[r2SCAN] YSc5N4 in C2/m, no. 12: mean nearest-neighbour (NN) distance of scandium for a coordination number of 3 = 2.219 Å, mean nearest-neighbour (NN) distance of yttrium for a coordination number of 3 = 2.394 Å
[r2SCAN] Zr4Sc2C3 in C2/m, no. 12: mean nearest-neighbour (NN) distance of scandium for a coordination number of 3 = 2.319 Å, mean nearest-neighbour (NN) distance of zirconium for a coordination number of 3 = 2.283 Å